Relaxed structures from a DFT study of Be on Ga's site next to interstitial Li in GaN (P63mc)

They can include metastable forms and reference structures, such as a clean host or a free molecule. Learned potentials proposed many of the starting structures, and made any amorphous part.

A periodic cell (BeGa77LiN78), relaxed in HSE06:
157
Lattice="11.1469 -2.7582 5.178 -1.5924 -8.2745 10.356 6.3697 -5.5163 -10.356" pbc="T T T"
N 7.963 -6.431 -8.401
Ga 6.368 -7.352 -7.774
N 6.363 -7.364 -5.821
N 9.56 -7.36 -5.825
N 12.74 -7.355 -5.811
N 4.791 -4.586 -5.801
Ga 6.365 -9.203 -5.182
Ga 7.96 -6.451 -5.208
Ga 4.782 -6.425 -5.176
Ga 11.146 -6.437 -5.18
N 7.959 -6.479 -3.252
N 6.368 -9.207 -3.229
N 9.555 -9.203 -3.228
N 12.737 -9.196 -3.224
N 15.918 -9.195 -3.223
N 4.79 -6.411 -3.222
N 11.145 -6.436 -3.226
N 3.192 -3.677 -3.224
N 6.396 -3.559 -3.166
Ga 7.94 -4.669 -2.678
Ga 4.773 -10.12 -2.594
Ga 7.966 -10.128 -2.592
Ga 11.148 -10.125 -2.59
Ga 14.324 -10.124 -2.59
Ga 6.356 -7.371 -2.594
Ga 9.562 -7.37 -2.592
Ga 12.742 -7.356 -2.59
Ga 15.928 -7.353 -2.578
Ga 4.815 -4.546 -2.588
N 7.948 -4.552 -0.675
N 6.368 -12.868 -0.641
N 4.778 -10.113 -0.641
N 7.962 -10.112 -0.639
N 11.142 -10.1 -0.636
N 14.336 -10.106 -0.636
N 3.185 -7.355 -0.639
N 12.743 -7.352 -0.638
N 6.37 -7.348 -0.642
N 9.547 -7.34 -0.639
N 4.76 -4.602 -0.63
N 11.156 -4.598 -0.636
N 3.187 -1.838 -0.637
Ga 4.778 -11.952 -0.001
Ga 7.963 -11.954 -0.002
Ga 11.136 -11.939 -0.004
Ga 14.33 -11.942 -0.002
Ga 3.186 -9.193 -0.003
Ga 6.371 -9.192 -0.004
Ga 9.547 -9.186 -0.001
Ga 12.741 -9.19 -0.002
Ga 4.773 -6.438 0.001
Ga 7.953 -6.412 -0.014
Ga 11.152 -6.438 -0.002
Ga 14.338 -6.433 0.004
Ga 3.173 -3.675 -0.003
Ga 6.309 -3.664 0.022
Ga 9.579 -3.691 0.014
Ga 1.6 -0.915 -0.003
N 9.561 -14.711 1.934
N 4.776 -11.953 1.95
N 3.185 -9.195 1.948
N 6.369 -9.193 1.948
N 7.956 -6.427 1.941
N 7.958 -11.949 1.957
N 11.145 -11.947 1.951
N 14.335 -11.943 1.952
N 9.55 -9.188 1.955
N 12.742 -9.19 1.95
N 1.599 -6.436 1.951
N 4.779 -6.439 1.956
N 11.15 -6.433 1.95
N 3.183 -3.679 1.951
N 6.365 -3.675 1.962
N 9.558 -3.68 1.954
Ga 6.364 -12.866 2.597
Ga 9.553 -12.874 2.578
Ga 12.74 -12.858 2.592
Ga 4.777 -10.113 2.589
Ga 7.956 -10.109 2.596
Ga 11.149 -10.108 2.582
Ga 14.341 -10.097 2.585
Ga 3.188 -7.361 2.595
Ga 6.369 -7.361 2.596
Ga 9.553 -7.345 2.579
Ga 12.749 -7.35 2.586
Ga 1.591 -4.597 2.587
Ga 4.771 -4.602 2.594
Ga 7.96 -4.596 2.592
Ga 11.163 -4.596 2.591
Ga 3.191 -1.837 2.574
Ga 6.365 -1.833 2.594
N 14.33 -15.629 4.54
N 9.555 -12.873 4.537
N 12.739 -12.87 4.542
N 1.601 -10.11 4.545
N 4.777 -10.112 4.528
N 11.151 -10.113 4.535
N 3.182 -7.362 4.547
N 12.733 -7.355 4.54
N 9.551 -7.344 4.532
N 1.589 -4.602 4.54
N 4.777 -4.602 4.544
N 7.96 -4.6 4.544
N 11.149 -4.592 4.543
N 6.361 -12.87 4.557
N 7.956 -10.107 4.556
N 6.366 -7.37 4.553
Ga 9.562 -9.184 5.147
Ga 12.74 -14.709 5.181
Ga 7.963 -11.953 5.17
Ga 11.146 -11.952 5.174
Ga 4.78 -11.919 5.229
Ga 3.201 -9.203 5.209
Ga 6.342 -9.211 5.228
Ga 12.742 -9.194 5.175
Ga 1.59 -6.443 5.179
Ga 4.774 -6.443 5.183
Ga 7.952 -6.442 5.182
Ga 11.144 -6.432 5.172
Ga 3.183 -3.683 5.174
Ga 6.367 -3.68 5.179
Ga 9.553 -3.677 5.18
N 12.742 -14.71 7.134
N 11.146 -11.953 7.129
N 7.955 -11.949 7.135
N 9.587 -9.17 7.104
N 1.601 -6.451 7.13
N 7.943 -6.456 7.136
N 4.778 -6.443 7.133
N 11.148 -6.432 7.126
N 6.279 -9.275 7.189
N 3.259 -9.237 7.153
Ga 8.012 -10.059 7.677
Be 4.669 -10.048 7.672
Ga 9.553 -12.87 7.766
Ga 12.744 -12.87 7.771
Ga 1.638 -10.11 7.762
Ga 11.161 -10.115 7.763
Ga 0.003 -7.359 7.761
Ga 3.202 -7.395 7.761
Ga 6.342 -7.412 7.768
Ga 9.555 -7.337 7.763
Li 6.214 -10.943 8.753
N 4.781 -10.114 9.637
N 7.916 -10.123 9.68
N 11.134 -10.114 9.715
N 3.184 -7.353 9.719
N 9.545 -7.361 9.715
N 6.364 -7.332 9.725
Ga 3.211 -9.206 10.316
Ga 9.531 -9.203 10.34
Ga 11.159 -11.953 10.359
Ga 6.328 -9.145 10.376
N 11.165 -11.956 12.31
N 6.367 -9.186 12.316
N 9.547 -9.202 12.295
Ga 7.959 -10.112 12.946

A periodic cell (BeGa77LiN78), relaxed in DD-r2SCAN (18.4% exact exchange):
157
Lattice="11.0986 -2.7462 5.1569 -1.5855 -8.2385 10.3138 6.342 -5.4924 -10.3138" pbc="T T T"
N 7.928 -6.403 -8.366
Ga 6.34 -7.32 -7.741
N 6.334 -7.332 -5.796
N 9.518 -7.329 -5.801
N 12.684 -7.324 -5.786
N 4.77 -4.566 -5.776
Ga 6.337 -9.164 -5.16
Ga 4.76 -6.398 -5.153
Ga 7.925 -6.424 -5.186
Ga 11.097 -6.409 -5.158
N 6.339 -9.168 -3.215
N 9.514 -9.164 -3.214
N 12.681 -9.156 -3.21
N 15.848 -9.156 -3.209
N 7.924 -6.453 -3.238
N 4.768 -6.384 -3.208
N 11.096 -6.408 -3.212
N 3.177 -3.661 -3.21
N 6.368 -3.548 -3.154
Ga 7.905 -4.652 -2.665
Ga 4.752 -10.077 -2.583
Ga 7.93 -10.084 -2.58
Ga 11.099 -10.081 -2.578
Ga 14.262 -10.08 -2.578
Ga 6.328 -7.34 -2.582
Ga 9.521 -7.339 -2.58
Ga 12.686 -7.324 -2.578
Ga 15.859 -7.321 -2.566
Ga 4.793 -4.528 -2.576
N 7.913 -4.534 -0.672
N 6.34 -12.813 -0.637
N 4.757 -10.07 -0.638
N 7.927 -10.069 -0.635
N 11.093 -10.057 -0.632
N 14.273 -10.062 -0.632
N 3.171 -7.324 -0.636
N 6.342 -7.317 -0.639
N 9.505 -7.309 -0.636
N 12.687 -7.32 -0.634
N 4.738 -4.583 -0.627
N 11.106 -4.579 -0.633
N 3.172 -1.83 -0.633
Ga 4.757 -11.901 0.001
Ga 7.928 -11.903 0
Ga 11.087 -11.887 -0.002
Ga 14.267 -11.891 -0.001
Ga 3.171 -9.154 -0.002
Ga 6.343 -9.153 -0.002
Ga 12.685 -9.15 -0.001
Ga 9.505 -9.146 0.001
Ga 4.752 -6.411 0.002
Ga 7.918 -6.384 -0.012
Ga 11.103 -6.41 0
Ga 14.275 -6.405 0.005
Ga 3.158 -3.659 -0.002
Ga 9.537 -3.676 0.015
Ga 6.281 -3.649 0.023
Ga 1.592 -0.912 -0.001
N 9.519 -14.647 1.927
N 4.755 -11.901 1.943
N 7.923 -11.898 1.95
N 11.096 -11.896 1.944
N 14.272 -11.892 1.945
N 3.17 -9.155 1.941
N 6.341 -9.154 1.941
N 12.686 -9.15 1.943
N 9.508 -9.149 1.948
N 1.592 -6.409 1.944
N 4.758 -6.412 1.948
N 7.921 -6.399 1.934
N 11.101 -6.405 1.943
N 3.169 -3.664 1.944
N 9.516 -3.664 1.947
N 6.336 -3.659 1.955
Ga 6.336 -12.811 2.588
Ga 9.511 -12.818 2.569
Ga 12.684 -12.803 2.583
Ga 4.756 -10.07 2.579
Ga 7.92 -10.066 2.587
Ga 11.1 -10.065 2.572
Ga 14.278 -10.054 2.576
Ga 3.174 -7.329 2.585
Ga 6.341 -7.329 2.587
Ga 9.51 -7.313 2.57
Ga 12.692 -7.319 2.577
Ga 1.584 -4.577 2.577
Ga 4.75 -4.583 2.585
Ga 7.925 -4.576 2.583
Ga 11.114 -4.576 2.582
Ga 3.177 -1.829 2.565
Ga 6.336 -1.825 2.585
N 14.268 -15.562 4.523
N 6.333 -12.815 4.539
N 9.512 -12.818 4.52
N 12.683 -12.815 4.525
N 1.593 -10.067 4.527
N 4.755 -10.068 4.51
N 7.921 -10.064 4.538
N 11.102 -10.07 4.517
N 3.167 -7.33 4.528
N 6.338 -7.338 4.535
N 9.509 -7.313 4.514
N 12.677 -7.324 4.522
N 1.582 -4.582 4.522
N 4.755 -4.583 4.526
N 7.925 -4.58 4.526
N 11.1 -4.572 4.525
Ga 9.521 -9.144 5.128
Ga 12.685 -14.646 5.161
Ga 4.758 -11.868 5.208
Ga 7.928 -11.902 5.151
Ga 11.097 -11.901 5.154
Ga 3.186 -9.163 5.187
Ga 6.315 -9.171 5.207
Ga 12.686 -9.154 5.155
Ga 1.582 -6.415 5.159
Ga 4.753 -6.415 5.163
Ga 7.917 -6.414 5.162
Ga 11.095 -6.404 5.152
Ga 3.169 -3.667 5.154
Ga 6.339 -3.664 5.16
Ga 9.511 -3.661 5.16
N 12.686 -14.647 7.106
N 7.919 -11.897 7.107
N 11.096 -11.901 7.101
N 3.24 -9.195 7.123
N 9.547 -9.131 7.076
N 1.593 -6.423 7.102
N 4.757 -6.415 7.105
N 7.909 -6.428 7.107
N 11.099 -6.404 7.098
N 6.255 -9.234 7.159
Be 4.646 -10.004 7.64
Ga 7.978 -10.015 7.648
Ga 9.511 -12.814 7.736
Ga 12.688 -12.815 7.74
Ga 1.629 -10.066 7.732
Ga 11.113 -10.072 7.733
Ga 3.186 -7.362 7.731
Ga 6.315 -7.379 7.738
Ga 0.002 -7.327 7.731
Ga 9.513 -7.306 7.732
Li 6.189 -10.898 8.716
N 4.76 -10.071 9.602
N 7.881 -10.08 9.641
N 11.085 -10.071 9.676
N 3.17 -7.322 9.68
N 6.336 -7.301 9.686
N 9.503 -7.33 9.676
Ga 11.11 -11.902 10.318
Ga 3.196 -9.167 10.276
Ga 9.489 -9.164 10.3
Ga 6.301 -9.106 10.336
N 9.505 -9.163 12.246
N 11.115 -11.905 12.26
N 6.339 -9.147 12.267
Ga 7.924 -10.069 12.894

A periodic cell (BeGa77LiN78), relaxed in r2SCAN:
157
Lattice="11.1433 -2.7573 5.1844 -1.5919 -8.2718 10.3687 6.3676 -5.5145 -10.3687" pbc="T T T"
N 7.959 -6.429 -8.412
Ga 6.365 -7.35 -7.781
N 6.36 -7.362 -5.828
N 9.556 -7.358 -5.833
N 12.735 -7.353 -5.818
N 4.789 -4.585 -5.808
Ga 6.362 -9.2 -5.186
Ga 4.779 -6.424 -5.18
Ga 7.957 -6.449 -5.213
Ga 11.141 -6.435 -5.184
N 7.956 -6.48 -3.256
N 6.365 -9.205 -3.233
N 9.552 -9.201 -3.232
N 12.732 -9.193 -3.228
N 15.912 -9.193 -3.227
N 4.787 -6.41 -3.226
N 11.14 -6.434 -3.23
N 3.19 -3.676 -3.228
N 6.393 -3.557 -3.17
Ga 7.936 -4.671 -2.68
Ga 4.771 -10.117 -2.595
Ga 7.962 -10.125 -2.593
Ga 11.144 -10.122 -2.591
Ga 14.319 -10.121 -2.591
Ga 6.353 -7.37 -2.595
Ga 9.559 -7.369 -2.593
Ga 12.737 -7.354 -2.591
Ga 15.923 -7.351 -2.579
Ga 4.813 -4.546 -2.59
N 7.945 -4.552 -0.675
N 6.366 -12.864 -0.642
N 4.776 -10.11 -0.642
N 7.959 -10.11 -0.64
N 11.138 -10.097 -0.637
N 14.33 -10.103 -0.637
N 3.184 -7.353 -0.64
N 6.367 -7.347 -0.643
N 9.544 -7.339 -0.64
N 12.738 -7.35 -0.639
N 4.757 -4.602 -0.632
N 11.152 -4.597 -0.637
N 3.185 -1.838 -0.638
Ga 7.96 -11.951 0
Ga 4.776 -11.949 0.002
Ga 11.132 -11.935 -0.002
Ga 14.325 -11.939 0
Ga 3.184 -9.191 0
Ga 6.369 -9.19 -0.001
Ga 9.543 -9.183 0.002
Ga 12.736 -9.188 0
Ga 4.771 -6.436 0.003
Ga 7.95 -6.409 -0.012
Ga 11.148 -6.437 0.001
Ga 14.332 -6.431 0.006
Ga 3.171 -3.674 -0.002
Ga 6.305 -3.663 0.025
Ga 9.577 -3.692 0.017
Ga 1.599 -0.915 -0.001
N 9.557 -14.707 1.936
N 7.953 -6.425 1.944
N 4.774 -11.949 1.952
N 7.955 -11.946 1.959
N 11.141 -11.944 1.953
N 14.33 -11.94 1.955
N 3.183 -9.192 1.95
N 6.366 -9.191 1.95
N 9.546 -9.186 1.957
N 12.737 -9.187 1.952
N 1.598 -6.435 1.953
N 4.777 -6.437 1.958
N 11.146 -6.431 1.952
N 3.181 -3.678 1.953
N 6.362 -3.674 1.965
N 9.555 -3.679 1.957
Ga 6.362 -12.862 2.602
Ga 9.55 -12.87 2.584
Ga 12.735 -12.854 2.598
Ga 4.775 -10.111 2.595
Ga 7.952 -10.106 2.601
Ga 11.145 -10.105 2.587
Ga 14.336 -10.094 2.591
Ga 3.187 -7.359 2.6
Ga 6.367 -7.359 2.601
Ga 9.549 -7.343 2.584
Ga 12.744 -7.348 2.591
Ga 1.59 -4.596 2.592
Ga 4.768 -4.601 2.6
Ga 7.957 -4.595 2.597
Ga 11.159 -4.595 2.597
Ga 3.19 -1.836 2.58
Ga 6.362 -1.832 2.6
N 14.325 -15.624 4.546
N 9.551 -12.869 4.542
N 12.734 -12.867 4.548
N 4.774 -10.109 4.534
N 11.147 -10.111 4.54
N 12.728 -7.353 4.545
N 9.547 -7.342 4.537
N 1.588 -4.601 4.545
N 4.774 -4.601 4.55
N 7.957 -4.598 4.549
N 11.145 -4.59 4.548
N 6.359 -12.866 4.562
N 1.599 -10.107 4.55
N 7.953 -10.104 4.561
N 3.18 -7.36 4.552
N 6.364 -7.368 4.558
Ga 12.736 -14.705 5.19
Ga 4.777 -11.917 5.238
Ga 7.96 -11.95 5.179
Ga 11.142 -11.949 5.183
Ga 3.198 -9.2 5.217
Ga 6.34 -9.208 5.236
Ga 9.559 -9.181 5.155
Ga 12.737 -9.191 5.183
Ga 1.588 -6.441 5.187
Ga 4.772 -6.441 5.191
Ga 7.949 -6.44 5.191
Ga 11.14 -6.43 5.18
Ga 3.182 -3.682 5.183
Ga 6.365 -3.679 5.188
Ga 9.55 -3.676 5.188
N 12.737 -14.706 7.143
N 7.951 -11.945 7.143
N 11.141 -11.949 7.138
N 9.586 -9.167 7.112
N 7.94 -6.454 7.144
N 1.599 -6.449 7.139
N 4.776 -6.442 7.141
N 11.144 -6.43 7.134
N 6.276 -9.273 7.198
N 3.257 -9.234 7.161
Ga 8.01 -10.054 7.688
Be 4.667 -10.046 7.683
Ga 9.549 -12.866 7.778
Ga 12.739 -12.867 7.783
Ga 1.636 -10.106 7.773
Ga 11.157 -10.113 7.775
Ga 0.002 -7.357 7.773
Ga 3.199 -7.393 7.772
Ga 6.341 -7.41 7.779
Ga 9.551 -7.334 7.774
Li 6.22 -10.946 8.773
N 4.779 -10.11 9.646
N 7.913 -10.12 9.692
N 11.129 -10.111 9.726
N 3.183 -7.351 9.73
N 9.541 -7.359 9.726
N 6.362 -7.33 9.736
Ga 3.21 -9.204 10.332
Ga 11.155 -11.95 10.373
Ga 9.527 -9.201 10.355
Ga 6.325 -9.141 10.392
N 11.16 -11.953 12.325
N 6.364 -9.184 12.332
N 9.544 -9.2 12.31
Ga 7.956 -10.109 12.964
